{"compound": "NbTiSiC", "space_group": "No. 164", "method": "r²SCAN", "ρ [g cm⁻³]": 5.602, "average nearest-neighbor distance ⟨d_NN⟩ [Å]": 2.289, "lattice constant a [Å]": 3.114, "c-axis length [Å]": 12.77, "mean distance between the silicon site and the 12 closest atoms [Å]": 2.898}
{"compound": "AuCu2In", "space_group": "P4/mmm", "method": "GGA-PBEsol", "N(E) within ~0.2 eV of E_F [states/eV per atom]": 0.277, "Fermi velocity averaged over the Fermi surface [10⁵ m/s]": 11.38, "Hill-averaged shear modulus G_H [GPa]": 37.48, "modulus of elasticity (Hill average) [GPa]": 103.0, "elastic constant C11 [GPa]": 184.3, "elastic constant C12 [GPa]": 107.8}
{"compound": "Mg2SSe", "space_group": "P-4m2", "system": "+1.5% biaxial strain in the (100) plane, other dimensions held", "method": "r²SCAN", "energy difference ΔE with respect to the unstrained lattice [meV/atom]": 4.119, "mean biaxial stress (tension positive) [GPa]": 1.807}
{"compound": "GaAl₂PBi₂", "space_group": "No. 156", "method": "MS2", "remark": "doubtful: it includes the strain energy of another functional's geometry", "ΔH_f [eV per atom]": 0.02}
{"compound": "SbAsS₂F₂", "space_group": "No. 31", "method": "HSE06+D3(BJ)", "effective mass of electrons [m_0]": 0.46}
{"compound": "Rh3Zn2Sb", "space_group": "P-3m1", "method": "r²SCAN", "volume [Å³ per atom]": 14.5}
{"compound": "Al2PSbO8", "space_group": "Cmmm", "method": "SevenNet-l3i5 (machine-learned potential)", "ΔH_f [eV per atom]": -2.16}
{"compound": "Heusler MnCo2Si", "space_group": "Fm-3m", "system": "+0.5% biaxial strain in the (001) plane", "method": "HSE", "calculated bandgap energy [eV]": 0.00, "lab value": "unstrained MnCo2Si (full-Heusler, Fm-3m): band gap = 0 eV (metallic, no gap)"}